{"formula": "tantalum nitride (Ta4N3)", "sg": "I4/mmm, tetragonal", "case": "atomically ordered alloy", "xc": "PBEsol on r2SCAN geometries", "formation enthalpy [eV/atom]": -1.1}
{"formula": "OH-terminated amorphous HfO2 (6.7 OH nm⁻²)", "case": "reaction O-H* + HfCp(NMe2)3 → O-Hf(C5H5)(NMe2)2* + HNMe2 (HfCp(NMe2)3 = (cyclopentadienyl)tris(dimethylamido)hafnium) at a full inhibitor layer of (dimethylamino)trimethylsilane (bound by SiMe3(NMe2) + H* → SiC3H9* + C2H7N; 2.5 per nm²), A = 1.19 nm² per cell", "xc": "r2SCAN+rVV10", "remark": "not checked against measurements; a surface atom is drawn up, over an unknown barrier; one patch of a glass that a learned potential made; other bonds change too; the separated products may be too high", "reaction energy to the fully separated products, referenced to the separated reactants [eV]": 0.20}
{"formula": "bare TiN(100) slab", "case": "reaction [C6H5N]H* + Hf(NMe2)4 → [C6H5N]Hf(NMe2)3* + HNMe2 (Hf(NMe2)4 = tetrakis(dimethylamido)hafnium) at a full inhibitor layer of aniline (bound by aniline → C6H6N* + ½ H2; 4.5 per nm²), less one molecule per cell,, 1.78 nm² supercell, gas pressure 10 Pa", "xc": "transition-state theory on r2SCAN+rVV10", "remark": "not checked against measurements; with estimated vibrations", "Arrhenius activation energy for desorption of the gaseous product at 250 °C [eV]": 0.68, "log10 of the attempt frequency for desorption of the volatile product in s⁻¹ at 250 °C": 18.9, "lg(k_des/s⁻¹) for gaseous product desorption, T = 250 °C": 12.3}
{"formula": "diamond cubic Si", "sg": "Fd-3m", "case": "Zn on Si's site next to interstitial Na, in its lowest form at each charge", "xc": "DD-r2SCAN", "lowest eigenvalue of the elastic dipole tensor in charge state -1, with the Fermi level at the VBM (positive for lattice expansion) [eV]": 9.4, "intermediate principal value of the force dipole tensor (elastic dipole, positive for dilation of the crystal) in the -1 charge state, EF at the valence band top [eV]": 9.4, "maximum eigenvalue of the elastic dipole tensor Pij for q = -1 and EF = E_VBM (positive = expansive) [eV]": 10.0}